First-principles data

- am-In2O3, In atom (neighbours O at 2.08, 2.13, 2.16, 2.20 and 2.23 Å; nearest metal In at 3.08 Å; 4.96 Å from the defect) at an O vacancy holding one H (charge 0; as H on metal; the missing O was bonded to 3 In; nearest metals In at 2.1 Å, In at 2.5 Å, In at 2.5 Å, In at 3.3 Å and In at 3.6 Å): HSE06 on r2SCAN geometries (remark: not checked against measurements; a learned potential made the glass; it may ionize in a larger cell; this method's Ga and In couplings were 30 to 70% too small in two measured radicals; the isotropic part lacks core polarization; this form is never the stable one in HSE06) isotropic ¹¹⁵In HFCC 96.0 MHz, weakest principal hyperfine coupling to the indium-115 nucleus 92.0 MHz, ¹¹⁵In HFCC (intermediate-magnitude principal component) 93.0 MHz, ¹¹⁵In hyperfine coupling tensor principal component (largest in magnitude) 102 MHz
- cubic BAs (F-43m), point defect Fe_i, charge state 0, 2 unpaired spins, defect concentration 1e20 cm⁻³: HSE06 (partly with r2SCAN force constants) + T-matrix and Boltzmann transport (remark: the same calculation in r2SCAN missed its lab check; leaves out scattering by the defect's spin or reorientation; from a small supercell, whose images affect the defect strongly) lattice thermal conductivity κL at 200 K 219 W/(m·K), lattice thermal conductivity κL at 400 K 123 W/(m·K), lattice thermal conductivity κL at 600 K 95.9 W/(m·K)
- the gas-phase reaction WO3 → WO2 + O: ωB97M-V//PBE0-D3(BJ) (remark: not checked against measurements; spin-contaminated) enthalpy change for the reaction at 298 K 574.9 kJ/mol
- amorphous InGaZnO4 (cooled at 3 K/ps), O atom (bonded to 2 In, 1 Ga and 1 Zn; 3.13 Å from the defect) at an O vacancy (charge 0; the missing O was bonded to 2 In and 1 Ga; nearest metals Ga at 1.6 Å, In at 1.8 Å, In at 2.4 Å, Ga at 3.3 Å and Zn at 3.4 Å): LAK on r2SCAN geometries (remark: such values missed their lab check; a learned potential made the glass) C_Q(¹⁷O) 2.02 MHz
- free-standing (001) slab of monoclinic (P21/c) Hf0.5Zr0.5O2 with 6 cation layers, alternating planes of hafnium and zirconium, uptake of 3 H2O per 27 Å² cell on each face: LDA on r2SCAN+rVV10 geometries (remark: not checked against measurements; some molecules are loosely bound and turn easily; sensitive to the arrangement of H) size of the vacuum-level shift from one face to the other 0.19 eV
- Σ17(530)[001] symmetric tilt interface in a bicrystal of fcc Rh: r2SCAN d_min(Rh-Rh) 2.40 angstrom
- amorphous Ga-Zn-O with Ga:Zn = 1:1, O atom (bonded to 1 Ga and 2 Zn; 2.91 Å from the defect) at an O vacancy (charge 0; the missing O was bonded to 1 Ga and 3 Zn; nearest metals Ga at 1.6 Å, Zn at 1.8 Å, Zn at 2.5 Å, Zn at 2.7 Å and Ga at 3.6 Å): HSE06 on r2SCAN geometries (remark: such values missed their lab check; a learned potential made the glass) C_Q(¹⁷O) 5.62 MHz
- SiH2(SH) + H channel of gas-phase SiH3(SH) dissociation: r2SCAN-D4//ωB97X-D3(BJ) (remark: not checked against measurements) energy required to break the bond at T = 0 K 3.61 eV
- a-InGaZnO (In:Ga:Zn = 4:2:3) with one O atom replaced by N, first shell of the O site before the defect is introduced: Ga at 1.85 Å, In at 2.09 and 2.14 Å: HSE06 (remark: a learned potential made the glass; not checked against measurements, and a related check on crystals missed; one site in one model; includes a lasting rearrangement of the glass) transition level (−1/+1) above Ev 1.44 eV
- reaction ZnCl2(PH3)(g) + e⁻ → ZnCl(PH3)⁺(g) + Cl⁻(g) + e⁻: B2GP-PLYP-D3(BJ)//ωB97X-D3(BJ) (remark: not checked against measurements) thermochemical onset at 0 K 7.10 eV
- gas-phase reaction MoH4 → MoH3 + H: ωB97M-V//PBE0-D3(BJ) (remark: not checked against measurements) bond dissociation enthalpy, ΔH_298 243.3 kJ/mol, reaction Gibbs free energy at 298 K and 1 bar 207 kJ/mol, reaction Gibbs free energy at 500 K and 1 bar 181 kJ/mol, reaction Gibbs free energy at 700 K and 1 bar 155 kJ/mol
- the reaction SiHCl2* → SiHCl* + Cl* on Co/Si-terminated CoSi2(110): optB88-vdW//rev-vdW-DF2 (remark: not checked against measurements) ΔrE for separately adsorbed species -0.01 eV